Computed values

Within DFT (r2SCAN), monoclinic Zn3HgS3Te (space group Cm) (uniaxial strain ε = -1.5% along [001]) is found to have an average volume per atom of 23 A^3/atom. orthorhombic ordered WS1.5Se0.5 (space group Pmm2) (uniaxial strain ε = -1% along [001]) was studied in PET-OMAD-S+D3(BJ) (machine-learned potential), where its average volume per atom equals 17 A^3/atom.